B1 Cs1 Na2 S2 Se1 (space group Pmmn, No. 59) by r2SCAN + spin-orbit coupling => spin-splitting energy ΔE (VB) 0.00 meV, α (VB spin splitting) 0.00 eV Å, conduction-band spin splitting Δ_c 0.00 meV, CB spin-splitting coefficient α 0.00 eV Å
C7H13N13O5 (space group P-1, No. 2) by r2SCAN+rVV10 => average Bader volume of C 7.1 Å³, average Bader volume of H 2.5 Å³, average Bader volume of O 18.0 Å³, average Bader volume of N 13.4 Å³
Ir1 Nb6 Pt1 (space group Pm-3, No. 200) by DFT-r2SCAN => volume-normalised absorption cross-section of a small spherical particle in water over 400–700 nm 9.4 μm²/μm³, volume-normalised absorption cross-section of a small spherical particle in water over 700–1350 nm 2.9 μm²/μm³
Cd2 Cu1 F9 Tl3 (space group C2/m, No. 12) by DFT-r2SCAN => electron effective mass for density of states calculations 3.0 mₑ, N_c at 300 K 1.3e+20 per cm³, energy offset of the next same-spin conduction band 2.12 eV, energy of the opposite-spin conduction band minimum above the CBM 1.98 eV, effective hole mass 4.5 mₑ, m_h* (DOS) 3.0 mₑ
Ag2 Mn1 O6 Te1 (space group R3, No. 146) by r2SCAN+U => hole effective mass m_h* in the (001) plane 4.2 mₑ, c-axis hole effective mass 2.5 mₑ
Cu4 Pd7 Zn1 (space group P-3m1, No. 164) by DFT-r2SCAN => real part of the dielectric function at 633 nm -9.1, imaginary part of the dielectric function at 633 nm 18
Au1 Pd1 (space group Pm-3m, No. 221) by DFT-r2SCAN => C11 173 GPa, C12 162 GPa, C44 85.9 GPa
SrPd2Ag4 (space group I4/mmm) by DFT-r2SCAN => smallest palladium–palladium separation d_min 2.73 angstrom, smallest silver–silver separation d_min 2.76 angstrom, Sr–Ag nearest-neighbor distance 3.01 angstrom
As1 Cu1 Ge1 Ti1 (space group P4/nmm, No. 129) by DFT-r2SCAN => bulk elastic modulus 123 GPa
Al1 Ga2 Ta1 (space group I-4m2, No. 119) by DFT-r2SCAN => real part of the dielectric function at 633 nm 24, imaginary part of the dielectric function at 633 nm 25
Cl2 F2 U1 (space group C2/m, No. 12) by DFT-HSE06 => calculated band gap 3.45 eV
O13 Si3 Sr1 Y4 (space group P63, No. 173) by DFT-r2SCAN => in-plane (ab) electron effective mass 13 mₑ, c-axis electron effective mass 1.2 mₑ